At the MACE-MPA-0 (machine-learned potential) level, the (100) surface of TiNi5Cu2 (I4/mmm) (3.6 Å film) shows a surface energy γ of 1.98 J/m2.
According to EAM (force field), the (0001) Ta₅W₂ surface (#166) (19.5 Å film) has a surface energy γ of 2.71 J/m2.